Calculated properties

reaction SiF2(NH3)⁺(g) → SiF(NH3)(g) + F⁺(g) by ωB97M-V//ωB97X-D3(BJ) (remark: not checked against measurements) → dissociation energy at 0 K 15.85 eV
β-phase ZrF4(-111), ligand transfer F* + HCl → Cl* + HF, which hands Cl to a top Zr atom (originally bonded to 6 F), lateral cell area of 1.80 nm² by r2SCAN+rVV10 → Cl-Zr separation at the saddle point (bond formed in the reaction) 2.68 angstrom, H-F separation at the saddle point (bond formed in the reaction) 1.25 angstrom, hydrogen-chlorine distance in the transition-state geometry, for the bond that breaks 1.46 angstrom, fluorine-zirconium distance in the transition-state geometry, for the bond that breaks 2.08 angstrom, ν_imag of the transition state (lower bound) 330 cm-1
Al2Ti (Cmmm), with the a axis shorter than b by RPBE + Boltzmann transport (remark: the same calculation in r2SCAN missed its lab check) → ρph along the a axis at 673 K 36.9 uOhm cm, ρph along the b axis at 673 K 52.4 uOhm cm, electron-phonon resistivity at 673 K along [001] 62.1 uOhm cm, orientationally averaged phonon-limited resistivity at 673 K 48.1 uOhm cm
TiO2 in the rutile structure with Zn on 2 of the Ti sites and vacancies on 2 of the O sites in 8 formula units, most stable configuration found, cell and ions fully relaxed, P1 symmetry, ideal rutile axes (a ≤ b) by PBEsol on r2SCAN+rVV10 geometries (remark: not checked against measurements; the rutile cell is probably only metastable) → average Born effective charge of O along the a axis -2.63 e, ⟨Z*bb⟩ of O -2.62 e, average Born effective charge of O along the c axis -2.87 e